Computed values

formula; space group; theory; result
NdTe; #225; r²SCAN+rVV10; "450 nm reflectance 13 %; 550 nm reflectance 15 %; 633 nm reflectance 39 %; 650 nm reflectance 48 %"
C₁₂H₈MoN₂O₄Zn; #11; r²SCAN+rVV10; "density of states effective mass for electrons 6.6 m_e; effective density of states at the conduction band edge at 300 K 4.2e+20 cm⁻³; energy separation to the next conduction band 0.03 eV; effective mass of a hole (m*h) 2.1 m_e; density of states effective mass of holes 2.3 m_e; effective density of states in the valence band at 300 K 8.8e+19 cm⁻³"
C14H18N2O3S; P-1; r²SCAN+rVV10; effective mass of electrons 8.00 m_e
Pd₂AsO₄; #2; r2SCAN; "single-crystal elastic constant C11 116 GPa; single-crystal elastic constant C12 35.3 GPa; single-crystal elastic constant C13 32.0 GPa; single-crystal elastic constant C22 150 GPa; single-crystal elastic constant C23 31.9 GPa; single-crystal elastic constant C33 118 GPa"